Computed values

| crystal | space group | case | theory | remark | result |
|---|---|---|---|---|---|
| (101) surface of α-cristobalite SiO2 with 4.9 Q³ silanols/nm² | - | band of the symmetric C-H stretch of CH3 bonded to Al (2 modes per cell) at the reacting site after the step Hf-O-H* + AlMe3 → Hf-O-AlMe2* + CH4 (earlier: HfCl4 binds at O-H and loses Cl as HCl, then H2O replaces the grafted group's Cl with OH, releasing HCl (three times)), computational cell 1.6 nm² in area | r2SCAN+rVV10 | such values missed their lab check in r2SCAN+rVV10; the product may have lower forms | intensity-weighted mean harmonic frequency 2987 cm^-1; 0→1 transition wavenumber (Morse oscillator estimate) 2858 cm^-1; harmonic frequency with H replaced by D 2144 cm^-1 |
| o-hafnium oxide | Pca21, #29 | defect pair of an Al dopant on a Hf site and a Si dopant on a Hf site (Al_Hf–Si_Hf), charge -1, C1 symmetry, local vibrational mode: the highest of 3, mainly a stretch of O-Si | r²SCAN | its lab check passed, but had no case like this | ²⁸Si→³⁰Si isotope shift of the harmonic frequency for the defect's Si atom -10.7 cm^-1; Δω_harm (¹⁶O → ¹⁸O at an O site 1.64 Å from the defect Si) -12.0 cm^-1 |